DFT results

pristine molybdenum (110) surface, one impact of a neutral 5 eV H atom, incident along the normal, on a line that passes 0.87 Å from Mo at the top and 0.84 Å from Mo 2.1 Å below the top, slab at 0 K | r²SCAN molecular dynamics (remark: the total energy wasn't well conserved; one trajectory, not a mean; leaves out the loss to the electrons, which may be larger) | highest recoil energy among the slab's molybdenum atoms 0.11 eV